SCAN gives ordered Ta0.5Nb0.5C (space group P4/mmm) an E_form of -0.64 eV atom⁻¹. PET-OMat-S (machine-learned potential) gives ordered AlP0.4As0.6 (space group Cm) an E_form of -0.54 eV atom⁻¹. SevenNet-0 (machine-learned potential) gives Ta3Sn (space group P6_3/mmc) an E_form of 0.02 eV atom⁻¹. PET-MAD-S 1.6 (machine-learned potential) predicts that Ga2InN3 (space group P-3m1) has an E_form of -0.06 eV atom⁻¹. r²SCAN gives ordered AlP0.5As0.5 (space group P-4m2) an E_form of -0.68 eV atom⁻¹. LDA predicts that TiVSi4 (space group Amm2) has an E_form of -0.51 eV atom⁻¹. r²SCAN gives ordered Sn0.5Ge0.5O2 (space group Cmmm) an E_form of -1.86 eV atom⁻¹. PBEsol gives MnGe (space group P213) an E_form of -0.19 eV atom⁻¹.